DFT results

PET-OMAD-S (machine-learned potential) gives BeN$_{2}$Si (space group P3m1, No. 156) an energy relative to the Pca21 structure of 56.11 meV/atom. DFT (r2SCAN) predicts that AsCoS (space group Pmn2$_{1}$, No. 31) (initialized as orthorhombic Pmn2_1) has an energy relative to the Pca21 structure of -6.01 meV/atom. mBEEF predicts that CoPS (space group Pmn2$_{1}$, No. 31) (remark: doubtful: it includes the strain energy of another functional's geometry) has an energy relative to the Pca21 structure of -3.74 meV/atom.